* wurtzite GaN with Be on 8.33% of the cation sites and Ti on 8.33% of the cation sites, stress-free, one quasi-random Ga40Be4Ti4N48 cell: hybrid DFT (HSE06) (remark: not checked against measurements) a-axis lattice constant 3.168 Å, lattice constant c 5.124 Å
* H-terminated Si(100)-(2×1), one H per surface dimer atom, MoCl5 adsorbed on a full inhibitor layer of butylphosphonic acid (bound by BuPO3H2 + H* → PC4H10O3* + H2; 5.1 per nm²), less one molecule per cell,, surface cell area 1.18 nm²: optB88-vdW//r2SCAN+rVV10 (remark: not checked against measurements) energy change on adsorption of the intact molecule (negative if bound) -0.88 eV
* cyclo[CH2CH2CH2CH2CH2CH2] adsorbed on Al-terminated RuAl(100): detailed balance with unit sticking on rev-vdW-DF2 (remark: this method missed its lab check on binding energies) log10 of the rate constant for desorption in s⁻¹ at 200 °C 10.8, log10 of the rate constant for desorption in s⁻¹ at 300 °C 11.5, log10 of the rate constant for desorption in s⁻¹ at 400 °C 11.9
* Si substituting for Ti at the (113) twin boundary in C54 TiSi2, one antisite atom per 0.72 nm², with a the shortest axis and c the longest: DFT (PBEsol) (remark: not checked against measurements; the fracture surfaces are metastable) Rice-Wang Δ(2γ_int) per antisite atom, negative if embrittling, for the as-cleaved site of the antisite atom -0.50 eV
* the gas-phase ligand exchange TaCl5 + Si2H6 → TaHCl4 + SiH3SiH2Cl: ωB97X-D3(BJ) d(Ta–H) of the new bond in the first product 1.73 Å, Mayer bond order of the new Ta-H bond in the first product 0.96, Hirshfeld charge of Ta in the first product 0.58 e, distance between the newly bonded Si and Cl atoms in the second product 2.06 Å, second-product Mayer bond order for the newly created Si–Cl bond 1.11, Hirshfeld charge q(Si) at the reaction site of product 2 0.25 e
* removal of one fluorine atom from an isolated SiF(NH2) molecule to leave Si(NH2): B2GP-PLYP-D3(BJ)//ωB97X-D3(BJ) (remark: not checked against measurements) 0 K bond dissociation energy 6.27 eV
* Ge, S_{Ge}, charge state +1, 1 unpaired electron, free-carrier scattering neglected: r2SCAN + T-matrix and Boltzmann transport (remark: this method missed its lab check on dopants that give free carriers; leaves out scattering by the defect's spin or reorientation; sensitive to a small gap between the defect's levels) threshold defect concentration (10% decrease in lattice thermal conductivity κ_lat, 300 K) 6.7e+18 cm⁻³, threshold defect concentration (50% decrease in lattice thermal conductivity κ_lat, 300 K) 1.1e+20 cm⁻³
* perovskite-type KNbO3, (001) layer biaxially strained by -3%, P4mm space group, pseudocubic a axis no longer than b: r2SCAN+rVV10 (remark: not checked against measurements) a-axis lattice constant 3.887 Å, length of lattice vector b 3.887 Å, lattice parameter c 4.190 Å, unit-cell volume per formula unit (V/Z) 63.30 Å^3, mean angle subtended at a shared anion by adjacent octahedral cations 170.3 degrees
* gaseous As(NCO)3, name: tris(isocyanato)arsine: r2SCAN-D4//ωB97X-D3(BJ) (remark: not checked against measurements) vertical ionization potential 10.14 eV, adiabatic ionization energy 9.67 eV, adiabatic electron affinity (AEA) 1.72 eV, vertical detachment energy of the anion 3.62 eV
* amorphous In-Ga mixed oxide with a molar In-to-Ga ratio of 1:1, O atom (bonded to 2 In and 2 Ga at 1.93 to 2.25 Å), quenched structure 1, no defects: r2SCAN with semicore states (remark: such values missed their lab check; a learned potential made the glass) C_Q(¹⁷O) -3.02 MHz
* the gas-phase dissociative ionization e⁻ + MoO2(NEt2) → MoO2 + NEt2⁺ (rearranged) + 2 e⁻: r2SCAN-D4//ωB97X-D3(BJ) (remark: not checked against measurements) thermodynamic threshold energy at 0 K 9.03 eV
* wurtzite Al0.75Sc0.25N doped with 8.33% Y on the cation sites, (0001) film, equibiaxial strain +2%, one SQS realization (Al32Sc12Y4N48), single polarization domain: DFT (PBEsol) (remark: not checked against measurements) piezoelectric tensor component e33 3.17 C m⁻², piezoelectric tensor component e31 -0.75 C m⁻², piezoelectric tensor component e15 -0.18 C m⁻², piezoelectric modulus e31,f of a laterally clamped film -3.19 C m⁻²